formula	symmetry	functional	result	experimental value
Al2S3 (aluminum sulfide)	Cmc2_1	HSE06 hybrid DFT	atomic volume 22 Å^3/atom	-
KNbO3 (potassium niobium oxide)	Cc	r2SCAN meta-GGA	mass per unit volume 4.00 g/cm^3; energy relative to the most stable decomposition products 59 meV per atom; crystal binding energy relative to isolated atoms 5.88 eV per atom	KNbO3 (perovskite type): density = 4.62 g/cm³ (X-ray cell volume)